Calculated properties

- Zr2Ni (space group I4/mcm), biaxial ε∥ = -2.4%, (001) plane: EAM (force field) energy relative to the unstrained cell 10.09 meV/atom, mean in-plane stress, positive in tension -3.926 GPa
- GeSi5N8 (space group Pm), biaxial ε∥ = -1.2%, (100) plane: DFT-PBE calculated band gap 4.08 eV